| Formula | Symmetry | Case | Theory | Longest Sn–neighbour distance in the first coordination sphere [Å] | Lattice strain perpendicular to the (001) planes [%] |
|---|---|---|---|---|---|
| GeN$_{8}$Si$_{2}$Sn$_{3}$ | Pm | -3.6% biaxial strain in the (001) plane | DFT-PBEsol | 2.120 | 3.119 |